[ωB97M-V//ωB97X-D3(BJ)] the gas-phase dissociative electron attachment e⁻ + La(OH)(OiPr)2 → La(OH)(OiPr)⁻ + OiPr (remark: not checked against measurements): thermochemical onset at 0 K = 4.14 eV
[DFT (r2SCAN)] In-Ga-Zn oxide (amorphous, 3:2:1 metal atomic ratio), In atom (bonded to 6 O; 3.35 Å from the defect) at interstitial H (charge +1; as a hydroxyl; nearest metals Zn at 2.4 Å, Ga at 2.5 Å, Zn at 2.5 Å, In at 2.9 Å and In at 3.1 Å) (remark: such values missed their lab check, which had only other elements; a learned potential made the glass): ¹¹⁵In quadrupole coupling C_Q (eQV_zz/h) = 117 MHz, electric field gradient asymmetry parameter = 0.41
[PBEsol on r2SCAN geometries] hafnium nitride in Fm-3m, Sn-on-N substitution (Sn_N) (remark: not checked against measurements): Sn impurity formation energy, referenced to bulk Sn and N2 = 10.82 eV
[r2SCAN ΔSCF on r2SCAN+rVV10 geometries] clean Mo(110), C atom (bonded to 4 C; one of 2 alike) of intact adsorbed 2,2,6,6-tetramethyl-3,5-heptanedione (enol), adsorbate coverage of 0.65 per nm² (remark: not checked against measurements): core-level C 1s binding-energy shift (relative to C bonded to 4 C in gaseous Hthd, a mean over 2 such atoms, after adding the adsorbate-free surface's work function) = -0.77 eV, initial-state part of the C 1s shift (relative to C bonded to 4 C in gaseous Hthd, a mean over 2 such atoms, after adding the adsorbate-free surface's work function) = 1.16 eV, final-state (screening) part of the C 1s shift (relative to C bonded to 4 C in gaseous Hthd, a mean over 2 such atoms, after adding the adsorbate-free surface's work function) = -1.93 eV
[r2SCAN on r2SCAN+rVV10 geometries] amorphous InGaZnO4 with 6.9 OH groups/nm², surface O atom (bonded to Ga and 2 Zn; 2.8 Å below the adsorbate-free surface's top heavy atom) beside intact adsorbed (3-dimethylaminopropyl)dimethylindium, adsorbate coverage of 0.86 per nm² (remark: one small patch, and a learned potential made the glass; the surface is metastable, as it has a lower form; partly dissociated, with a bond stretched by over 18%; a bond of the surface opens): Q_Bader of O (ground state) = -1.26 e, Bader charge on core-ionised O, counting the hole's positive charge = -0.77 e
[rev-vdW-DF2] the reaction Al(N(CH3)2)I* → Al(N(CH3)2)* + I* on Al/Cu-terminated θ-CuAl2(101) (remark: the surface itself rearranges): dTS(Al-I), breaking bond = 3.17 Å, ν‡ (magnitude of the imaginary frequency, fixed slab) = 29 1/cm, Q_ads^TS (Bader, net) = -0.48 e, ZPE(TS) − ZPE(reactant state) = -0.02 eV
[TASK] interstitial O near the interface of amorphous SiO2 on amorphous InGaZnO4, 5.7 Å into the amorphous InGaZnO4 from interface 1, bonded to 1 In + 1 O + 1 Zn at charge +2, bonded to 2 Ga + 1 In + 1 Zn at charge -2 (remark: one site in one model; shallow levels aren't counted; includes a wider rearrangement of the stack; the defect moves or rebonds away from this site; its depth differs with its charge): stable charge state q at EF = EV (amorphous InGaZnO4) = 2 e, stable charge state with the Fermi level at the conduction band minimum of a-InGaZnO4 = -2 e
[r2SCAN with semicore states] amorphous indium zinc oxide with an atomic In:Zn ratio of 2:1, In atom (bonded to 6 O at 2.10 to 2.31 Å), quenched, defect-free, sample ID 5 (remark: such values missed their lab check, which had only other elements; a learned potential made the glass): ¹¹⁵In quadrupole coupling C_Q (eQV_zz/h) = 159 MHz
[r2SCAN+rVV10] one N atom on free-standing graphene with a divacancy rebuilt as three pentagons and three heptagons, at the landing position: max. harmonic vib. freq. of the guest (frozen host) = 1287 1/cm, 2nd highest harmonic vibrational frequency of the guest (sheet fixed) = 864 1/cm, harmonic frequency of the adsorbate's 3rd highest mode (substrate held fixed) = 413 1/cm
[hybrid DFT (HSE06)] In vacancy in the interfacial region of pseudomorphic In0.5Ga0.5As on InP(001), 8.1 Å into the In0.5Ga0.5As from interface 1, at a site bonded to 4 As, Fermi level at the VBM of In0.5Ga0.5As, against tetragonal In (remark: one site in one model; a hybrid's energy for a metal is a doubtful reference; not checked against measurements): defect formation energy E_f for q = -1 = 3.92 eV, defect formation energy E_f for q = -2 = 4.27 eV, defect formation energy E_f for q = -3 = 4.85 eV
[r2SCAN+rVV10] phosphorus occupying one sulfur site in a single layer of 2H-WS2 in vacuum with both in-plane lattice constants expanded by 2% (remark: such values missed their lab check): acceptor ionization energy (0/−1) = 0.52 eV, (0/−1) CTL below the CBM = 0.95 eV, charge-state transition energy E(0/-1) on the absolute vacuum scale = -5.30 eV
[PBEsol on r2SCAN geometries] Ta4N5 (tantalum nitride) in I4/m, Sn-on-Ta substitution (Sn_Ta) (remark: not checked against measurements): Sn impurity formation energy, referenced to bulk Sn and bulk Ta = 5.43 eV
[harmonic transition-state theory on rev-vdW-DF2] HCO* → CH* + O* on the Sc/Si-terminated ScSi(010) surface (lattice constants c < a < b) (remark: this method missed its lab check on barriers): log10(k1/s⁻¹), forward step, T = 200 °C = 5.9, log10(k1/s⁻¹), forward step, T = 300 °C = 7.2, log10(k1/s⁻¹), forward step, T = 400 °C = 8.1, log10 kb (s⁻¹ per site, unit coverages) at 300 °C = -1.2
[HSE06 on r2SCAN+rVV10 geometries] zinc blende AlN with Ga on 8.33% of the cation sites and Lu on 8.33% of the cation sites, stress-free, one quasi-random Al40Ga4Lu4N48 cell (remark: this method missed its lab check): computed band gap Eg (counting any defect levels) = 4.40 eV
[r2SCAN+rVV10] a bilayer of GaSe-type In2SeTe (Se-In-In-Te from the bottom) in AbbA BccB stacking, sites lettered from the bottom, anions in capitals: d_int (distance between the layers' facing atomic planes) = 3.229 Å, ω_shear (rigid layers) = 12.4 1/cm, layer-breathing mode (LBM) frequency for rigid layers = 21.2 1/cm
[RPBE] Pd_4 on TiN(111):F, with F in all sites of the next N layer, best structure from the search, no reaction with the substrate (remark: the same calculation in r2SCAN+rVV10 missed its lab check; rests on an intact structure that is metastable against reacting with the surface; this method wrongly makes the bulk metal magnetic; an idealized termination): energy per atom above the bulk-metal reference = 1.66 eV
[DFT (r2SCAN)] sphalerite-structure Cd0.75Hg0.25Te random alloy: average Bader charge of Cd = 0.61 e, average Bader charge of Hg = 0.20 e, average Bader charge of Te = -0.51 e
[r2SCAN+rVV10] Y-doped wurtzite AlN with Y on 8.33% of cation sites, ε = +1% (biaxial), (0001) film, Al44Y4N48 SQS supercell, collective wurtzite-to-wurtzite inversion via the layered-hexagonal geometry: half the switched polarization along c = 121.8 μC/cm², mean anion travel with respect to the cation sublattice = 1.117 Å, Z* of an anion averaged over its travel = -3.00 e
[hybrid DFT (HSE06)] Ge vacancy near the interface of HfO2/SiO2 on Si0.5Ge0.5(001) pseudomorphically strained to Si, distance into Si0.5Ge0.5 from interface 1 of 1.7 Å, interface 1 being the upper (001) face of Si0.5Ge0.5 against SiO2, neighbours 4 Si (remark: one site in one model; shallow levels aren't counted; a nearby site is lower; a lower state of another sort isn't counted; includes a wider rearrangement of the stack): stable charge state at the VBM of Si0.5Ge0.5 = 0.00 e, stable charge state for the Fermi level at the Si0.5Ge0.5 conduction band minimum = -2 e
[DD-PBE0 on HSE06 geometries] sapphire (alumina), complex of a Zn-on-Al substitution and a Hf-on-Al substitution (Zn_Al–Hf_Al), charge -1, spin 1/2, about C1 symmetry, nucleus: O with 2 Al at 1.78 to 1.88 Å, 1 Zn at 1.96 Å and 1 Hf at 2.13 Å, 2.13 Å from the atom with the most spin: isotropic ¹⁷O HFCC = -10.2 MHz, ¹⁷O anisotropic hfi parameter (A∥ − a)/2 = -3.78 MHz, oxygen-17 quadrupole coupling constant (QCC) = 2.47 MHz, site spin magnetisation (Voronoi-cell integration) = 0.043 electrons
[B3LYP-D4/C-PCM] first transition structure for aqueous OH⁻ scission of the Si-Si bond of the silicon cluster model SiH2(SiH3)-SiH3, 2 further explicit waters, etchant at 1 mol/L, associative path; at this point: Si-O forms: Si-Si bond distance (bond to the leaving group) = 2.338 Å, magnitude of the unstable-mode frequency = 95 1/cm, incipient Si–O bond length = 2.275 Å, forming bond–leaving group bond angle = 81 degrees
[r2SCAN+rVV10] Br-Si(100) surface (2×1, 1 Br on each dimer atom), etch step (*Si)2(*SiBr)SiBr + MeOH(g) → (*Si)2(*SiBr)Si(OCH3) + HBr(g) (MeOH replacing Br), 1.18 nm² surface cell (remark: not checked against measurements): reactant adsorption energy (negative if bound) = -0.24 eV, E(separated products) − E(separated reactants) = 0.08 eV, reaction energy from separated reactants to adsorbed products = -0.14 eV, energy required to desorb the volatile reaction product = 0.23 eV
[hybrid DFT (HSE06)] alpha-quartz silica in P3_221, complex of an interstitial Li atom and a Mg-on-Si substitution (Li_i–Mg_Si), ground-state configuration in each charge state (remark: not checked against measurements): algebraically smallest eigenvalue of Pij, the elastic dipole tensor, in the -1 charge state with EF at the valence-band edge (positive if the crystal expands) = 1.8 eV, median eigenvalue of Pij for q = -1 and EF = Ev (positive = lattice expansion) = 1.8 eV, P1 in the -1 charge state for EF = Ev (elastic dipole principal values ordered P1 ≥ P2 ≥ P3, positive for dilatation of the crystal) = 10.8 eV
[DFT (r2SCAN)] Mo3Si in Pm-3n, Ni on Mo's site (remark: not checked against measurements): Ni impurity formation energy, referenced to bulk Ni and bulk Mo = 1.34 eV